According to DFT-r2SCAN, a (010)-oriented surface of MnIr5 [Cmmm] (22.7 Å thin film) (remark: doubtful: it includes the strain energy of another functional's geometry) has a specific surface energy of 2.99 J/m2.

According to r2SCAN+SOC, a (001)-oriented surface of HfTiGe [I4/mmm] (22.1 Å thin film) has a specific surface energy of 1.88 J/m2.

At the DFT-HSE06 level, a (100)-oriented surface of Rb4KF5 [I4/mmm] (3.9 Å thin film) shows a specific surface energy of 0.29 J/m2.

According to PET-OMat-S (machine-learned potential), a (110)-oriented surface of HfTiMnRh [P4mm] (4.4 Å thin film) has a specific surface energy of 1.92 J/m2.

At the HSE12s level, a (0001)-oriented surface of Ti3W4 [R-3m] (6.3 Å thin film) (remark: doubtful: it includes the strain energy of another functional's geometry) shows a specific surface energy of 3.69 J/m2.

At the DFT-PBEsol level, a (110)-oriented surface of Nb4VIr5 [P4/mmm] (4.0 Å thin film) shows a specific surface energy of 2.99 J/m2.

According to TM, a (11-20)-oriented surface of K2PbSnAs2 [P3m1] (4.2 Å thin film) (remark: doubtful: it includes the strain energy of another functional's geometry) has a specific surface energy of 0.40 J/m2.

According to r2SCAN+SOC, a (10-11)-oriented surface of MgZr2 [C2/m] (13.7 Å thin film) (remark: doubtful: it includes the strain energy of another functional's geometry) has a specific surface energy of 1.46 J/m2.

According to r2SCAN+D3(BJ)-ATM, a (11-20)-oriented surface of HfTaVC2 [R3m] (9.3 Å thin film) has a specific surface energy of 3.46 J/m2.

At the DFT (LDA) level, a (100)-oriented surface of Cs2MoOCl5 [I4mm] (14.3 Å thin film) (remark: doubtful: it includes the strain energy of another functional's geometry) shows a specific surface energy of 0.16 J/m2.

According to r2SCAN+SOC, a (101)-oriented surface of TaRh [P4/mmm] (9.1 Å thin film) (remark: doubtful: the cells may differ in a second way, such as a distortion that only some of them made, so their differences needn't come from the stated change) has a specific surface energy of 2.50 J/m2.

At the r2SCAN+SOC level, a (110)-oriented surface of La3ZnIn2 [P4/mmm] (8.0 Å thin film) (remark: doubtful: it includes the strain energy of another functional's geometry) shows a specific surface energy of 0.86 J/m2.

At the DFT-r2SCAN level, the (110) surface of Pd2Au6Al [C2/m] (11.6 Å film) shows a specific surface energy of 1.23 J/m2.

According to PET-OMat-S (machine-learned potential), a (11-20)-oriented surface of SrCuBi [R3m] (9.1 Å thin film) has a specific surface energy of 0.55 J/m2.

At the r2SCAN+D3(BJ)-ATM level, a (100)-oriented surface of Zr2InAl [I-4m2] (10.4 Å thin film) shows a specific surface energy of 1.86 J/m2.

According to r2SCAN+D3(BJ)-ATM, a (001)-oriented surface of orthorhombic perovskite SrNbO3 (8.5 Å thin film) has a specific surface energy of 1.60 J/m2.

At the DFT-r2SCAN level, a (010)-oriented surface of Zr2FeSi2 [C2/m] (3.9 Å thin film) (remark: doubtful: the cells may be in different spin or electronic states, so their differences needn't come from the stated change) shows a specific surface energy of 2.49 J/m2.

According to r2SCAN+SOC, a (100)-oriented surface of BaPd2SnSb [P4/nmm] (7.0 Å thin film) (remark: doubtful: it includes the strain energy of another functional's geometry) has a specific surface energy of 0.78 J/m2.

At the DFT-r2SCAN level, a (11-20)-oriented surface of Zr2GaC [R3m] (9.9 Å thin film) shows a specific surface energy of 1.88 J/m2.

According to HISS, a (010)-oriented surface of Cd2OS [Cm] (7.7 Å thin film) (remark: doubtful: it includes the strain energy of another functional's geometry) has a specific surface energy of 0.50 J/m2.

According to DFT-PBEsol, a (100)-oriented surface of BaTeSe [Imm2] (8.7 Å thin film) has a specific surface energy of 0.46 J/m2.

At the BLYP level, the (100) surface of CeRu2P2 [I4/mmm] (4.0 Å film) (remark: doubtful: it includes the strain energy of another functional's geometry) shows a specific surface energy of 0.82 J/m2.

At the DFT-HSE06 level, the (100) surface of PtBi2 [Pnnm] (11.2 Å film) (remark: doubtful: it includes the strain energy of another functional's geometry) shows a specific surface energy of 0.98 J/m2.

At the DFT-HSE06 level, a (10-10)-oriented surface of C14 MgIr2 (8.9 Å thin film) (remark: doubtful: it includes the strain energy of another functional's geometry) shows a specific surface energy of 1.91 J/m2.

According to SevenNet-0+D3(BJ) (machine-learned potential), a (001)-oriented surface of RhAsTe [P213] (15.4 Å thin film) has a specific surface energy of 1.05 J/m2.

According to MS0, a (0001)-oriented surface of Ta [P63/mmc] (9.3 Å thin film) (remark: doubtful: it includes the strain energy of another functional's geometry) has a specific surface energy of 3.56 J/m2. When Ta (bcc, Im-3m) is measured, the mean surface energy is 2.8 J/m².

According to DFT-PBEsol, a (100)-oriented surface of TiPt3 [I4/mmm] (5.8 Å thin film) has a specific surface energy of 2.64 J/m2.

According to DFT-r2SCAN, the (010) surface of Sc3AsTe3 [P21/m] (9.9 Å film) has a specific surface energy of 0.72 J/m2.

According to DFT-r2SCAN, a (100)-oriented surface of InAl4Sb5 [I-4m2] (6.6 Å thin film) has a specific surface energy of 0.63 J/m2.

At the DFT-HSE06 level, a (010)-oriented surface of Ga2Al2NP3 [Cm] (7.3 Å thin film) shows a specific surface energy of 0.73 J/m2.

According to MACE-MPA-0 (machine-learned potential), the (110) surface of NpSe [Fm-3m] (12.1 Å film) has a specific surface energy of 1.08 J/m2.

According to DFT-HSE06, a (100)-oriented surface of CaBe2Ge2-type CeNi2As2 (8.3 Å thin film) (remark: doubtful: it includes the strain energy of another functional's geometry) has a specific surface energy of 1.07 J/m2.